r2SCAN meta-GGA run on AgS2Tb (space group P-42_1m) finished: E_form = -1.57 eV per atom
HSE06 hybrid DFT run on As2Na2Ra (space group I4/mmm) finished: E_form = -0.70 eV per atom
r2SCAN+U run on CrF7RbZr (space group Amm2) finished: E_form = -3.46 eV per atom
r2SCAN+rVV10 run on UO2Cl (space group Cmcm) finished: E_form = -3.10 eV per atom; vs experiment: UO2Cl (phase not stated): formation enthalpy = -1169.4 kJ/mol (298 K)
r2SCAN meta-GGA run on NaCl-type plutonium phosphide finished: E_form = -1.49 eV per atom; vs experiment: formation enthalpy = -318 kJ/mol (298 K)
r2SCAN+U+rVV10 run on V2O3 (vanadium trioxide) (space group C2/c) finished: E_form = -2.53 eV per atom; vs experiment: V2O3 (R-3c): formation enthalpy = -1213 kJ/mol (298 K)
r2SCAN+rVV10 run on Co2NbPt (space group I-4m2) finished: E_form = -0.31 eV per atom
r2SCAN+rVV10 run on HgWO4 (mercury(II) tungstate) (space group C2/c) finished: E_form = -1.74 eV per atom; vs experiment: formation enthalpy = -937 kJ/mol (298 K)
r2SCAN meta-GGA run on CuF6Na2 (space group P4_2/mnm) finished: E_form = -2.10 eV per atom
r2SCAN meta-GGA run on Mn3NbO8 (space group Cmmm) finished: E_form = -2.27 eV per atom
HSE06+D3 run on HfO4Pb (space group I4_1/a) finished: E_form = -2.21 eV per atom
r2SCAN meta-GGA run on AgCs2F5 (space group P4/mmm) finished: E_form = -2.18 eV per atom
r2SCAN meta-GGA run on As2BaNi (space group Pmma) finished: E_form = -0.77 eV per atom
r2SCAN+rVV10 run on AlAs2Rb3 (space group Ibam) finished: E_form = -0.64 eV per atom
HSE06 hybrid DFT run on HfN2U (space group R-3m) finished: E_form = -1.77 eV per atom
r2SCAN meta-GGA run on β-thorium(IV) chloride finished: E_form = -2.51 eV per atom; vs experiment: formation enthalpy = -1186.2 kJ/mol (298 K)
r2SCAN meta-GGA run on NaCuFe2Se3S (space group Cm) finished: E_form = -0.59 eV per atom
r2SCAN meta-GGA run on MgNb2Ni3Sn3 (space group I-4m2) finished: E_form = -0.33 eV per atom
r2SCAN meta-GGA run on Co2GaLa2Si (space group P4mm) finished: E_form = -0.52 eV per atom
r2SCAN+U run on α-quartz-type FePO4 (space group P3121) finished: E_form = -2.18 eV per atom; vs experiment: formation enthalpy = -2.189 eV/atom (α, 298 K)
r2SCAN meta-GGA run on Lu7P3S6 (space group P-31m), no spin finished: E_form = -2.11 eV per atom
r2SCAN+rVV10 run on LaSF (lanthanum fluoride sulfide) (space group P4/nmm) finished: E_form = -3.50 eV per atom
r2SCAN+rVV10 run on As2BaMg4Si (space group P6_3/mmc) finished: E_form = -0.79 eV per atom
r2SCAN meta-GGA run on CeTl (space group Cmcm) finished: E_form = -0.38 eV per atom